DFT results

Calculations on oxygen vacancy near the a-HfO2/a-InGa3Zn2O8 interface (at a depth of 2.5 Å in amorphous InGa3Zn2O8 from interface 1, with 2 Ga and 1 In nearest neighbors) with TASK (remark: one site in one model; a metastable level in HSE06; the glass itself may hold the carrier; includes a wider rearrangement of the stack; not converged with the cell's size; a lower structure may be missing; the same calculation in HSE06 missed its lab check) yield a transition level above valence band of amorphous InGa3Zn2O8 (+2/+1) of 2.37 eV. With HSE06, we obtain for a Ga vacancy containing extra H near the interface of amorphous Al2O3 on amorphous InGa3Zn2O8 (2.2 Å from interface 1 on the amorphous InGa3Zn2O8 side) (remark: one site in one model; the defect moves or rebonds away from this site; includes a wider rearrangement of the stack; this method missed its lab check) a transition level above valence band of amorphous InGa3Zn2O8 (0/-2) of 1.58 eV.